1. GaPtFe2 (space group P4/mmm): r²SCAN occupation n_3d per Fe atom 6.7, iron 3d band centre (filled states only, Fermi level at zero) -3.06 eV, occupation n_5d per Pt atom 9.0, platinum 5d band centre (filled states only, Fermi level at zero) -4.27 eV, occupation n_4s per Ga atom 1.3, gallium 4s band centre (filled states only, Fermi level at zero) -7.62 eV
2. HfCrP (space group Pnma): r²SCAN occupation n_5d per Hf atom 3.3, hafnium 5d band centre (filled states only, Fermi level at zero) -3.08 eV, occupation n_3d per Cr atom 5.2, chromium 3d band centre (filled states only, Fermi level at zero) -2.37 eV, occupation n_3p per P atom 3.7, phosphorus 3p band centre (filled states only, Fermi level at zero) -5.09 eV
3. Pt5LaSi2 (space group Immm): r²SCAN occupation n_5d per La atom 2.1, lanthanum 5d band centre (filled states only, Fermi level at zero) -3.31 eV, occupation n_4f per La atom 0.2, lanthanum 4f band centre (filled states only, Fermi level at zero) -2.60 eV, occupation n_5d per Pt atom 9.0, platinum 5d band centre (filled states only, Fermi level at zero) -4.08 eV
4. Tl4GeBr6 (space group P4/mnc): r2SCAN+rVV10 occupation n_4p per Br atom 5.3, centroid of the occupied Br 4p PDOS (E_VBM = 0) -2.04 eV
5. ZnGa2Te4 (zinc gallium telluride) (space group I-42m): r2SCAN+rVV10 occupation n_3d per Zn atom 10, centroid of the occupied Zn 3d PDOS (E_VBM = 0) -7.03 eV, occupation n_4s per Ga atom 1.2, centroid of the occupied Ga 4s PDOS (E_VBM = 0) -7.13 eV, occupation n_4p per Ga atom 1.9, occupation n_5s per Te atom 1.7
6. AlLaBa (space group Cmcm): r²SCAN occupation n_3p per Al atom 2.3, aluminum 3p band centre (filled states only, Fermi level at zero) -1.42 eV
7. Bi2InZr2 (space group P4/mbm): r2SCAN+rVV10 occupation n_4d per Zr atom 3.2, zirconium 4d band centre (filled states only, Fermi level at zero) -1.90 eV, occupation n_5s per In atom 1.4, indium 5s band centre (filled states only, Fermi level at zero) -5.36 eV, occupation n_5p per In atom 1.9, occupation n_6s per Bi atom 1.6
8. RbNaAg2Se2 (space group P-3m1): r2SCAN+rVV10 occupation n_4p per Rb atom 6.0, centroid of the occupied Rb 4p PDOS (E_VBM = 0) -11.31 eV, occupation n_4d per Ag atom 9.9, centroid of the occupied Ag 4d PDOS (E_VBM = 0) -4.04 eV, occupation n_4p per Se atom 5.1, centroid of the occupied Se 4p PDOS (E_VBM = 0) -2.54 eV
9. Hf3ScN4 (space group Pm-3m): r²SCAN occupation n_3d per Sc atom 1.6, scandium 3d band centre (filled states only, Fermi level at zero) -4.32 eV, occupation n_5d per Hf atom 2.4, hafnium 5d band centre (filled states only, Fermi level at zero) -4.81 eV, occupation n_2p per N atom 4.2, nitrogen 2p band centre (filled states only, Fermi level at zero) -5.59 eV
10. AuPd4Se (space group C2/c): r²SCAN occupation n_4d per Pd atom 9.3, palladium 4d band centre (filled states only, Fermi level at zero) -2.56 eV, occupation n_5d per Au atom 9.7, gold 5d band centre (filled states only, Fermi level at zero) -3.88 eV, occupation n_4p per Se atom 4.1, selenium 4p band centre (filled states only, Fermi level at zero) -5.30 eV
11. In9Zn4La11 (space group Cmmm): r²SCAN occupation n_5d per La atom 2.3, lanthanum 5d band centre (filled states only, Fermi level at zero) -1.74 eV, occupation n_4f per La atom 0.1, lanthanum 4f band centre (filled states only, Fermi level at zero) -1.06 eV, occupation n_3d per Zn atom 9.9, zinc 3d band centre (filled states only, Fermi level at zero) -7.43 eV
12. Gd2H4Se (space group R-3m): r²SCAN occupation n_4p per Se atom 4.6, centroid of the occupied Se 4p PDOS (E_VBM = 0) -2.74 eV